compound	space group	case	functional	remark	result
a-InGaZnO4 model prepared by cooling at 270 K/ps	-	O atom (bonded to 1 In and 3 Zn; 3.49 Å from the defect) at an O vacancy holding one H (charge +1; as H on metal; the missing O was bonded to 2 In, 1 Ga and 1 Zn; nearest metals In at 2.0 Å, Zn at 2.2 Å, In at 2.8 Å, Ga at 3.3 Å and Ga at 3.5 Å)	HSE06 on r2SCAN geometries	such values missed their lab check; a learned potential made the glass; includes a lasting rearrangement of the glass; the sign means little, as η is near 1	¹⁷O quadrupole coupling constant (C_Q) 2.55 MHz
Al at the Σ9 (114)[1-10] symmetric tilt grain boundary in bcc Mo	-	substituting for Mo, 2.37 solute atoms per nm²	DFT-r2SCAN	-	smallest distance between an aluminum atom and any molybdenum atom 2.58 Å; Bader-analysis charge state of the aluminum solute (negative = electrons gained) 1.12 e; extra boundary-normal displacement of the grains compared with the clean boundary (positive = expansion) -0.08 Å
osmium (Os)	P6_3/mmc	coherent twin interface on the (10-11) plane	RPBE on r2SCAN geometries	not checked against measurements	fault energy per unit area 715 mJ/m²
wurtzite ZnO(10-10) (initially clean) at a coverage of 1.5 HF/nm²	-	1.34 nm² surface cell	r2SCAN+rVV10	from a provisional projection	baseline mean ICOHP per surviving O–Zn back bond, prior to modification, surface O that goes on to bond 1 added H -2.56 eV; ⟨ICOHP⟩ of intact O–Zn backbonds, after modification, surface O with 1 added H -1.81 eV